Calculated properties

SrNbO3 [Imma, orthorhombic] by SevenNet-l3i5 (machine-learned potential) → E_f -2.76 eV/atom
L12 SnPt3 [Pm-3m] by PBEsol → calculated electronic band gap 0.00 eV
yttrium orthoscandate [R-3c, rhombohedral] by PBE → ρ 4.736 g cm⁻³, mean nearest-neighbor separation 2.117 Å, lattice parameter a 5.670 Å, c-axis length 13.74 Å, avg. NN distance at the Sc site (6 neighbors) 2.100 Å; vs expt.: YScO3 (perovskite, Pnma): density = 4.931 g/cm³ (from unit-cell volume)
Li3Al2Sb2 [C2/m, monoclinic] by PBEsol → density of states within about 0.2 eV of the Fermi energy 0.266 states/eV per atom
SnSi5Ge6 [C2, monoclinic] by r2SCAN (remark: without LO-TO splitting) → maximum zone-center phonon frequency (no LO-TO splitting) 408 cm^-1
SnCO4 [I-4, tetragonal], +2.4% biaxial strain in (001), no Poisson relaxation by PBEsol → calculated electronic band gap 2.51 eV
GaB2N2Sb [Cm, monoclinic] by rVV10 → atomic volume 19.4 Å³ per atom
In2PSb [R3m, rhombohedral] by PBEsol → E_f -0.08 eV/atom
germanium(IV) selenide [P-3m1, trigonal] by LDA → density of states within about 0.2 eV of the Fermi energy 0.329 states/eV per atom
LuMnCo [Imma] by SevenNet-0 (machine-learned potential) (remark: not the ground state) → E_f -0.18 eV/atom
lithium tetrathiophosphate [I-42m, tetragonal], at 2.5 GPa by PBEsol → lowest zone-center optical phonon frequency (negative if imaginary) 82.76 cm^-1
Mg2ZnO3 [P-3m1] by HSE03 → calculated minimum direct band gap 4.761 eV
PtPd2NiSi4 [Pm, monoclinic] by revPBE → density of states within about 0.2 eV of the Fermi energy 0.263 states/eV per atom
ZnGePAs [P3m1, trigonal] by PBE+D3 → E_f -0.16 eV/atom
copper antimony diselenide [R3m, rhombohedral] by optB88-vdW → atomic volume 27.0 Å³ per atom
La2Zn17 [R-3m, rhombohedral] by r²SCAN+SOC → density of states within about 0.4 eV of the Fermi energy 0.248 states/eV per atom